Calculated properties

[PBEsol on HSE06 geometries] c-silicon, substitutional Zn impurity adjacent to a substitutional Pt impurity, charge -1, spin 1/2, about Cs symmetry (remark: sensitive to the k-mesh): total spin population on the Pt atoms = 0.08 electrons, total spin population on the Si atoms = 0.91 electrons, total spin population on the Zn atoms = 0.01 electrons